Computed values

Within r2SCAN meta-GGA, Yb2MgF6 (ytterbium magnesium fluoride) in Cmce is found to have a magnetic moment per atom of 0.00 μB per atom.
ScSbF6 in Pnma was studied in r²SCAN+rVV10, where its magnetic moment per atom equals 0.00 μB per atom.